First-principles data

compound; symmetry; system; functional; remark; result
Cd₄SSeTe₂; #38; -; PBEsol+D3; doubtful: it includes the strain energy of another functional's geometry; total energy with respect to the Pmm2-ordered phase 2.384 meV per atom
Fe₅GaSn₂; #139; -; PBEsol; doubtful; "MAE (positive for easy axis) -0.160 meV per atom; E_MCA/V (easy axis positive) -1.952 MJ/m³"
AlCu₅Pt₂; #12; -; PET-OMat-S (machine-learned potential); -; bulk modulus B 159 GPa
Cl₅K₂MoO; #107; -; HSE06; doubtful; CBM effective mass 1.89 mₑ
Ge2Bi2S2Te3; R3m; -0.8% biaxial strain in the (0001) plane; r2SCAN+rVV10; -; volume per atom 28.1 A^3/atom
C16H20S2; P-1; -; r2SCAN+D3(BJ)-ATM; -; volume per atom 9.2 A^3/atom
Au₃CsK₂Sb₂; #166; -; r2SCAN; -; volume per atom 32.4 A^3/atom
CdH₁₂O₉Te; #146; using the MgH₁₂TeO₉ cell parameters; GW (G0W0@HSE06); -; theoretical direct gap E_g,dir 7.066 eV
NbO₈Ru₃; #12; under 5 GPa; AM05; -; near-Fermi-level density of states (DOS, window half-width ≈ 0.4 eV) 0.697 states/eV per atom
HgPd₇; #225; -; PET-MAD-S 1.6 (machine-learned potential); without LO-TO splitting; highest optical phonon frequency at Γ 213 cm⁻¹
Al₅Cu₂NiRh₂; #8; -; r2SCAN+rVV10; -; E_f -0.57 eV/atom
AgAlAu; #38; -; TM; doubtful: it includes the strain energy of another functional's geometry; total energy with respect to the Fmm2-ordered phase 6.147 meV per atom